First-principles data

With r2SCAN ΔSCF on r2SCAN+rVV10 geometries, we obtain for an N atom (in C8H17N2Ni; bonded to 2 C and Ni; accepting an H bond from O; one of 2 alike) of the adsorbed product of the step O-H* + Ni(iPr-amd)2 → O-Ni(iPr-amd)* + HiPr-amd (iPr-amd = N,N'-diisopropylacetamidinato) on (101) surface of α-cristobalite SiO2 with a single-silanol density of 4.9 nm⁻² (surface coverage 0.61 nm⁻²) (remark: its lab check passed, but had no case like this; the product may have lower forms) a N 1s core-level binding energy (CLBE, from the surface's pre-adsorption vacuum level, aligned to one measured peak) of 403.63 eV.
With PBEsol ΔSCF on r2SCAN+rVV10 geometries, we obtain for an N atom (bonded to 2 C and Si, and to Si of the surface) of intact adsorbed SiH3(NMe2) on bare NiSi(010), in the setting Pnma, whose b is the shortest axis (coverage 0.89 per nm²) (remark: its lab check passed, but had no case like this; the thin slab distorts; the surface is metastable, as it has a lower form) an E_B(N 1s) (E_F = 0, calibrated to one experimental line) of 400.20 eV.
With RPBE ΔSCF on r2SCAN+rVV10 geometries, we obtain for an N atom (in C4H10NSi; bonded to 2 C and Si) of reacted SiMe2(NMe2)2 (split into C4H10NSi (on Ti), 2 × H (on Ti) and C2H6N (on Ti)) on Ti(0001) (clean surface) (surface coverage 0.84 nm⁻²) (remark: its lab check passed, but had no case like this; other products may be lower; the hole is probably overscreened in this small cell) an E_B(N 1s) (E_F = 0, calibrated to one experimental line) of 398.87 eV.
With PBEsol ΔSCF on r2SCAN+rVV10 geometries, we obtain for a surface N atom (bonded to H and 2 Si, and to Ga of the adsorbate; 0.8 Å below the adsorbate-free surface's top heavy atom) beside intact adsorbed GaMe3 on a-Si3N4 terminated by F (4.3 nm⁻²) and NH (4.3 nm⁻²) (surface coverage 0.86 nm⁻²) (remark: its lab check passed, but had no case like this; one small patch, and a learned potential made the glass; the surface is metastable, as it has a lower form) a N 1s core-level binding energy (CLBE, from the surface's pre-adsorption vacuum level, aligned to one measured peak) of 403.28 eV and a N 1s BE shift from the substrate signal of 0.35 eV.
With PBEsol ΔSCF on r2SCAN+rVV10 geometries, we obtain for a surface N atom (bonded to 2 H and Al, and to Al of the adsorbate; donating 2 H bonds to N; level with the adsorbate-free surface's top heavy atom; one of 2 alike) beside the adsorbed product of the step N-AlMe(OiPr)* + N2H4 → N-Al(OiPr)(NHNH2)* + CH4 (earlier: AlMe2(OiPr) monomer binds at N-H and loses Me as CH4) on NH2/H-terminated AlN(10-10) (one NH2 on each top-layer Al, one H on each top-layer N) (surface coverage 1.08 nm⁻²) (remark: its lab check passed, but had no case like this; the product may have lower forms) a N 1s core-level binding energy (CLBE, from the surface's pre-adsorption vacuum level, aligned to one measured peak) of 402.23 eV and a N 1s BE shift from the substrate signal of 1.28 eV.
Calculations on an N atom (bonded to 1 C at 1.56 Å and 2 Si at 1.77 to 1.80 Å; bonded to the added C; 1.1 Å into the 4H-SiC from the interface) at C on Si's site (charge 0; 2.3 Å into the 4H-SiC from the interface) in a stack of nitrided SiO2 film on a 4H-SiC(11-20) substrate with HSE06 ΔSCF (remark: atoms' shifts narrowly missed their lab check; one small model of the interface) yield a N 1s core-electron binding energy (CEBE) from the 4H-SiC VBM, with one-line calibration to experiment of 396.51 eV.
Calculations on an N atom (in C6H18N3Ta; bonded to 2 C and Ta; N-C 1.44 Å, N-Ta 2.08 Å; one of 2 alike) of the adsorbed product of the step O-H* + O-Ta(NMe2)4* → (O)2Ta(NMe2)3* + HNMe2 (earlier: Ta(NMe2)5 binds at O-H and loses NMe2 as HNMe2) on hydroxylated (0001) slab of hexagonal La2O3 (OH coverage: 10.0 nm⁻²) (surface coverage 0.83 nm⁻²) with PBEsol ΔSCF on r2SCAN+rVV10 geometries (remark: its lab check passed, but had no case like this; one of several forms of this termination; the surface is metastable, as it has a lower form; the product may have lower forms; a little less sure, as it converged slowly) yield a N 1s core-level binding energy (CLBE, from the surface's pre-adsorption vacuum level, aligned to one measured peak) of 400.94 eV.
With r2SCAN ΔSCF on r2SCAN+rVV10 geometries, we obtain for an N atom (in a molecule with no bond to the surface; bonded to 2 C and Si; accepting an H bond from O) of intact adsorbed SiH3(NiPr2) on OH-terminated amorphous Al2O3 (7.2 OH nm⁻²) (surface coverage 0.90 nm⁻²) (remark: its lab check passed, but had no case like this; one small patch, and a learned potential made the glass; the surface is metastable, as it has a lower form) a N 1s core-level binding energy (CLBE, from the surface's pre-adsorption vacuum level, aligned to one measured peak) of 403.65 eV.
Calculations on an N atom (in C6H18N3Zr; bonded to 2 C and Zr; one of 2 alike) of the adsorbed product of the step O-H* + Zr(NMe2)4 → O-Zr(NMe2)3* + HNMe2 on hydroxylated m-HfO2(-111) with 2.3 terminal OH, 2.3 bridging OH and 2.3 H2O per nm² (surface coverage 0.76 nm⁻²) with HSE06 ΔSCF on r2SCAN+rVV10 geometries (remark: its lab check passed, but had no case like this; the product may have lower forms) yield a N 1s core-level binding energy (CLBE, from the surface's pre-adsorption vacuum level, aligned to one measured peak) of 402.56 eV.
Calculations on an N atom (bonded to 5 Ta at 2.10 to 2.20 Å; 3.0 Å from the defect's centre; in the electrode's outer plane) at C on O's site (2.1 Å into the amorphous Al2O3 from the electrode's outer plane) in a stack of TaN(001)/a-Al2O3/TaN(001) (+4.8 O/nm²) with r2SCAN ΔSCF (remark: atoms' shifts narrowly missed their lab check; one small model of the interface; the stack has a lower, rebuilt form) yield a N 1s core-electron binding energy (CEBE) from the Fermi level, with one-line calibration to experiment of 397.61 eV and a N 1s core-level shift relative to the mean binding energy inside the defect-free electrode of -0.54 eV.
Calculations on an N atom (in C12H33HfN4; bonded to 2 C and Hf; one of 2 alike) of reacted Hf(NEtMe)4 (turned into C12H33HfN4 (with H from the slab, on Ga and O)) on OH-terminated amorphous InGaZnO4 (6.9 OH nm⁻²) (surface coverage 0.43 nm⁻²) with r2SCAN ΔSCF on r2SCAN+rVV10 geometries (remark: its lab check passed, but had no case like this; one small patch, and a learned potential made the glass; the surface is metastable, as it has a lower form; other products may be lower) yield a N 1s core-level binding energy (CLBE, from the surface's pre-adsorption vacuum level, aligned to one measured peak) of 402.05 eV.
With PBEsol ΔSCF on r2SCAN+rVV10 geometries, we obtain for an N atom (in C12H33HfN4; bonded to 2 C and Hf; N-C 1.47 Å, N-Hf 2.11 Å) of reacted Hf(NEtMe)4 (turned into C12H33HfN4 (with H from the slab, on O)) on hydroxylated bixbyite In2O3(111), with 3.4 bridging OH per nm² (coverage 0.56 per nm²) (remark: its lab check passed, but had no case like this; other products may be lower) a N 1s core-level binding energy (CLBE, from the surface's pre-adsorption vacuum level, aligned to one measured peak) of 402.68 eV.
Calculations on an N atom (bonded to 2 C and Si, and to Mg of the surface; one of 2 alike) of intact adsorbed SiH2(NEt2)2 on clean MgO(100) surface (surface coverage 0.57 nm⁻²) with HSE06 ΔSCF on r2SCAN+rVV10 geometries (remark: its lab check passed, but had no case like this) yield a N 1s core-level binding energy (CLBE, from the surface's pre-adsorption vacuum level, aligned to one measured peak) of 402.69 eV.
Calculations on an added N atom (bonded to 3 Ti at 2.00 to 2.29 Å and 2 Zr at 2.16 to 2.39 Å; 1.4 Å outside the electrode's outer plane that the polarization points away from) at interstitial N (1.4 Å outside the electrode's outer plane that the polarization points away from) in a stack of orthorhombic Hf0.5Zr0.5O2 between TiN(111) electrodes with 5.6 more O per nm² with LAK ΔSCF on r2SCAN geometries (remark: atoms' shifts narrowly missed their lab check; one small model of the interface; the oxide has a head-to-head domain wall; includes a wider rearrangement of the stack; atoms move off their sites) yield a N 1s core-electron binding energy (CEBE) from the Fermi level, with one-line calibration to experiment of 396.43 eV and a N 1s core-level shift relative to the mean binding energy inside the defect-free electrode of -0.47 eV.
Calculations on an added N atom (bonded to 3 Ti at 2.01 to 2.34 Å, 2 Al at 2.07 to 2.09 Å and 1 Hf at 2.34 Å; 0.3 Å outside the electrode's outer plane) at interstitial N (0.3 Å outside the electrode's outer plane) in a stack of HfO2 (amorphous) contacted on both sides by Ti3AlC(001) with LAK ΔSCF on r2SCAN geometries (remark: atoms' shifts narrowly missed their lab check; one small model of the interface; the stack's own moments are left out; the oxide's binding energies are probably too high) yield a N 1s core-electron binding energy (CEBE) from the Fermi level, with one-line calibration to experiment of 397.04 eV.
Calculations on a surface N atom (bonded to 3 Ga, and to N of the adsorbate; 0.1 Å below the adsorbate-free surface's top heavy atom) beside intact adsorbed N2O on clean GaN(10-10) surface (surface coverage 1.01 nm⁻²) with PBEsol ΔSCF on r2SCAN+rVV10 geometries (remark: its lab check passed, but had no case like this) yield a N 1s core-level binding energy (CLBE, from the surface's pre-adsorption vacuum level, aligned to one measured peak) of 403.17 eV and a N 1s BE shift from the substrate signal of 1.09 eV.
With PBEsol ΔSCF on r2SCAN+rVV10 geometries, we obtain for a surface N atom (bonded to H and 3 Ti, and to Zr of the adsorbate; 0.1 Å above the adsorbate-free surface's top heavy atom; one of 2 alike) beside the adsorbed product of the step N-H* + ZrCl4 → N-ZrCl3* + HCl on TiN(111) with a full NH adlayer extending the nitrogen sublattice (surface coverage 1.08 nm⁻²) (remark: its lab check passed, but had no case like this; an idealized termination; the product may have lower forms) an E_B(N 1s) (E_F = 0, calibrated to one experimental line) of 397.13 eV and a N 1s BE shift from the substrate signal of -0.30 eV.
Calculations on an N atom (bonded to 3 H, and to Si of the surface; donating 2 H bonds to Cl) of intact adsorbed NH3 on (2×1)-reconstructed Si0.5Ge0.5(100) with each dimer atom capped by a single Cl (surface coverage 0.82 nm⁻²) with r2SCAN ΔSCF on r2SCAN+rVV10 geometries (remark: one random arrangement of the alloy) yield a N 1s core-level binding energy (CLBE, from the surface's pre-adsorption vacuum level, aligned to one measured peak) of 405.64 eV.
Calculations on an N atom (in C2H6N; bonded to 2 C, and to 2 W of the surface) of the adsorbed product of the step Ti(NMe2)4 → Ti(NMe2)3* + NMe2* on W(110)-(2×1) with 0.5 ML of O in threefold hollow sites (surface coverage 0.88 nm⁻²) with PBEsol ΔSCF on r2SCAN+rVV10 geometries (remark: its lab check passed, but had no case like this; the product may have lower forms) yield an E_B(N 1s) (E_F = 0, calibrated to one experimental line) of 398.71 eV.
With r2SCAN ΔSCF on r2SCAN+rVV10 geometries, we obtain for an N atom (bonded to 2 C and Ta, and to Mo of the surface; one of 2 alike) of intact adsorbed Ta(NtBu)(NEt2)3 on Mo(110) (clean surface) (surface coverage 0.65 nm⁻²) (remark: its lab check passed, but had no case like this) an E_B(N 1s) (E_F = 0, calibrated to one experimental line) of 398.21 eV.
With PBEsol ΔSCF on r2SCAN+rVV10 geometries, we obtain for an N atom (in C6H18HfN3; bonded to 2 C and Hf; one of 3 alike) of the adsorbed product of the step Ge-H* + Hf(NMe2)4 → Ge-Hf(NMe2)3* + HNMe2 on H–Ge(111) (one Ge–H bond per top-layer atom) (surface coverage 0.80 nm⁻²) (remark: its lab check passed, but had no case like this; the product may have lower forms) a N 1s core-level binding energy (CLBE, from the surface's pre-adsorption vacuum level, aligned to one measured peak) of 403.19 eV.
With RPBE ΔSCF on r2SCAN+rVV10 geometries, we obtain for an N atom (bonded to 2 C and Zr; N-C 1.45 Å, N-Zr 2.08 Å) of intact adsorbed Zr(NMe2)4 on Cu(111) (clean surface) (surface coverage 0.67 nm⁻²) (remark: its lab check passed, but had no case like this; the hole is probably overscreened in this small cell; a charge-transfer final state, so the main line may lie higher) an E_B(N 1s) (E_F = 0, calibrated to one experimental line) of 397.99 eV.